First-principles data

Bi2Te2S (P-1); DFT-PBEsol; computed energy gap between occupied and unoccupied states 0.185 eV
Hg8SeTe7 (P-42m), Sb substituting for Te (site 2 of 4), 1 in 14; DFT-HSE06; computed energy gap between occupied and unoccupied states 0.000 eV
HfPt3S2Se6 (Cm), V_Se[0] defect (site 4 of 6), 24-atom host supercell; PBE0 (remark: doubtful: the run may have ended in a false, metastable or unconverged electronic or spin state); computed energy gap between occupied and unoccupied states 0.000 eV
chalcopyrite CdGeAs2 (I-42d), Ag_Ge defect, 1 out of 8; DFT-HSE06; computed energy gap between occupied and unoccupied states 0.000 eV
sodium niobium oxide NaNbO3 (Pmc21), V_O[0] defect (site 2 of 4), 40-atom host supercell; DFT-HSE06; computed energy gap between occupied and unoccupied states 0.000 eV; maximum atom-resolved spin moment 0.000 μB
Ag2HgGeTe4 (I-4), Pt_Ag defect (site 1 of 2), 1 out of 8; DFT-HSE06; computed energy gap between occupied and unoccupied states 0.000 eV
La6SiGe2Se3 (P-1), P_Ge defect, 1 out of 6; optB88-vdW; computed energy gap between occupied and unoccupied states 0.000 eV
Hg3SSe2 (Cm); PBEsol+D3(BJ); computed energy gap between occupied and unoccupied states 0.000 eV